First-principles data

r2SCAN run on BaSrZr2O6 in P4/mmm, No. 123 finished: average electron effective mass = 0.49 m_e
PBEsol run on Nb6CN2 in P-3m1, No. 164, -3% equibiaxial strain in (0001), other strain components zero (remark: doubtful: the average over energy may be far from the value at the Fermi level itself, and can even change the other way) finished: density of electronic states g(E) within roughly 0.2 eV on either side of the Fermi level = 0.406 states/eV per atom
r2SCAN run on TiGeSi2O8 in Immm, No. 71, +2% isotropic strain within the (100) plane finished: maximum first-shell bond length around oxygen = 2.008 Å, strain perpendicular to the (100) plane = -1.146 %
PW91 run on LuCdGe in P63mc finished: E_f = -0.35 eV per atom
PBE run on Ta3Nb4N7 in I4/mmm, No. 139, -3% equibiaxial strain in (001), other strain components zero finished: mean NN distance = 2.145 Å, shortest center-to-vertex distance in the Nb coordination polyhedron = 2.150 Å, maximum first-shell bond length around niobium = 2.349 Å
LDA run on La2MnSb4 in P-4m2, No. 115 finished: density of electronic states g(E) within roughly 0.4 eV on either side of the Fermi level = 0.460 states/eV per atom, largest atomic spin magnetic moment = 3.576 μ_B
MACE-MPA-0 (machine-learned potential) run on PbC3O8 in Cmmm, No. 65 finished: atomic volume = 10.4 Å³ per atom
PBE+U run on Cu2ScGaO4 in P-3m1, No. 164 finished: C33 = 380.1 GPa, C44 = 20.69 GPa, Poisson's ratio νH in the Hill approximation = 0.346, isotropic aggregate VP = 6.181 km/s, polycrystalline transverse sound velocity = 3.002 km/s, elastic-constant Debye temperature TD = 434.9 K
PBEsol run on RbBiO3 in Pm-3m, No. 221 finished: atomic volume = 15.5 Å³ per atom
r2SCAN run on B2 PtAl (remark: without LO-TO splitting) finished: highest Γ-point phonon frequency = 225 cm⁻¹
PBE run on HfNb2N3 in P4/mmm, No. 123 (remark: doubtful: it includes the strain energy of another functional's geometry) finished: E_f = -1.22 eV per atom
LDA run on SnBiInTe4, 2D slab, biaxially strained in plane by +1.5% (remark: doubtful) finished: CBM depth below vacuum = 4.78 eV
PET-OMat-S (machine-learned potential) run on YSc4N5 in Immm, No. 71, +3% equibiaxial strain in (001), other strain components zero finished: total energy per atom referenced to zero strain = 29.65 meV per atom, average in-plane stress (tensile positive) = 12.15 GPa
PBEsol run on tetragonal ZrOS in P4/nmm, -1% uniaxial strain along [110] (remark: without LO-TO splitting) finished: highest Γ-point phonon frequency = 583 cm⁻¹
LDA run on SbVCl4I4 in Pmmm, No. 47, [100]–[001] shear strain: +4.5% finished: density of electronic states g(E) within roughly 0.2 eV on either side of the Fermi level = 0.462 states/eV per atom, spin polarization near the Fermi level = 44.74 %, largest atomic spin magnetic moment = 0.823 μ_B, total energy per atom referenced to zero strain = 3.531 meV per atom, shear stress σs = 0.888 GPa
HSEsol run on CoBiSbTe4, 2D slab finished: theoretical band gap = 0.00 eV